| crystal | case | theory | remark | principal value of A(¹⁸⁹Os) with the smallest absolute value [MHz] | ¹⁸⁹Os A-tensor principal component (middle by magnitude) [MHz] | ¹⁸⁹Os A-tensor principal component (largest in magnitude) [MHz] |
|---|---|---|---|---|---|---|
| 2H-AlN | Os<sub>Al</sub>, charge 0, spin 1/2, about Cs symmetry, nucleus: Os with 4 N at 2.00 to 2.14 Å, part of the defect and with the most spin | HSE06 | transition-metal guests' couplings missed their lab check; much of the isotropic part may be the PAW potential's error; the PAW potential made test molecules' isotropic parts too large; the orbital term is left out, and may be large; the isotropic part lacks core polarization; in a test radical the isotropic part was over 25% off the all-electron value | 16.2 | -158 | -305 |